Q: What does r2SCAN+D3(BJ)-ATM give for a substitutional Se impurity at the O site (site 1 of 2) in 9R-BaRuO3 (site fraction 1/18)?
A: The D(E) averaged from about 0.4 eV below to about 0.4 eV above EF is 0.580 states/eV per atom.

Q: What does HSE06 give for the Bi3InSe6(100) surface [Cmc21] (11.5 Å thin film)?
A: The ionisation energy is 5.61 eV.

Task: estimate the LDA result for a neutral missing Ca atom (13-fold site) in Ca6ZnAl [C2/m] (32-site supercell, all Δμ = 0 relative to the elemental phases) (remark: doubtful: it includes the strain energy of another functional's geometry).
Answer: defect formation enthalpy ΔHf 1.94 eV

Task: estimate the PBEsol result for a substitutional Te impurity at the Sb site in RaCa2Sb2 [P-3m1] (site fraction 1/12) (remark: doubtful).
Answer: total spin moment ms of the cell 0.337 μB and maximum spin magnetic moment on a single atom 0.010 μB